Simulation summary

According to PBE0-D3(BJ), the gas-phase reaction SnH3F → SnH2F + H has a d(Sn-H) to the leaving ligand in the reactant of 1.703 Å, a total Wiberg-Mayer bond index to the leaving ligand of 0.93, a relaxed bond stiffness (inverse compliance) of the bond being cleaved of 226 N/m, a Bader charge of the leaving ligand in the reactant of -0.33 e and an unrelaxed electronic dissociation energy of 318 kJ/mol.

According to PBE0-D3(BJ), the gas-phase reaction SnHEt3 → SnEt3 + H has a d(Sn-H) to the leaving ligand in the reactant of 1.725 Å, a total Wiberg-Mayer bond index to the leaving ligand of 0.92, a relaxed bond stiffness (inverse compliance) of the bond being cleaved of 204 N/m, a Bader charge of the leaving ligand in the reactant of -0.39 e and an unrelaxed electronic dissociation energy of 321 kJ/mol.